Crystal & Space group & System & Theory & Remark & γ_surf [J/m²] \\
\hline
Co19Si8B4 & C2 & (110) surface & DFT (r2SCAN) & - & 2.40 \\
monoclinic Ag2HgSnTe2S2(20-1) & C2 & - & DFT (r2SCAN) & perhaps lowered by a distortion & 0.29 \\
orthorhombic Li4MgHg3(011) & Immm & - & DFT (r2SCAN) & - & 0.65 \\
tetragonal Zr10NiSnSb4(321) & I422 & treated as non-magnetic & DFT (r2SCAN) & - & 1.61 \\
orthorhombic UAl(100) & Pmma & - & DFT (r2SCAN) & - & 1.27 \\
rhombohedral Bi8Te3(01-15) & R-3m & - & r2SCAN+rVV10 & - & 0.49 \\
tetragonal Ga2GeSe(112) & I-42d & - & r2SCAN+rVV10 & - & 0.88 \\
cubic Ru2FeSn(111) & Fm-3m & - & DFT (r2SCAN) & - & 2.34 \\
cubic Y3Ni6Al2(310) & Im-3m & treated as non-magnetic & DFT (r2SCAN) & - & 1.69 \\
orthorhombic Ca3Pd2Zn9(001) & Immm & - & DFT (r2SCAN) & - & 0.94 \\
monoclinic Ca2Fe2N3(100) & C2/m & - & DFT (r2SCAN) & - & 0.95 \\
LaHg2 & P6/mmm & (10-11) surface & r2SCAN+rVV10 & - & 0.93 \\
CsCdAsO4 & P21/m & (10-1) surface & DFT (r2SCAN) & - & 0.32 \\
SrIn2As2 & P2/m & (110) surface & DFT (r2SCAN) & - & 0.61 \\
Nb5Ga3 & I4/mcm & (411) surface & DFT (PBEsol) & - & 2.39 \\
Ca2Zr3O8 & C2/m & (100) surface & DFT (r2SCAN) & - & 0.80 \\